r2SCAN run on Hg4Hf5N4 (space group P-6m2) finished: ΔEf = -1.17 eV/atom